When the (0001) surface of Mg3SiTe (space group No. 166) is calculated with r2SCAN+rVV10, the IP is 5.18 eV.
When the (100) surface of TlAgS (space group Pnma) is calculated with DFT-r2SCAN, the IP is 3.92 eV.
When the (100) surface of PbCdBr4 (space group No. 19) is calculated with r2SCAN+rVV10, the IP is 7.13 eV.
When the (110) surface of NaBaSnSbO6 (space group No. 216) is calculated with DFT-r2SCAN, the IP is 6.53 eV.